{"formula": "C10H20MoN2O2", "sg": "P-1", "xc": "HSE06", "computed bandgap [eV]": 3.07}
{"formula": "TlBiCu2Cl6", "sg": "R-3", "xc": "HSE06", "computed bandgap [eV]": 3.34}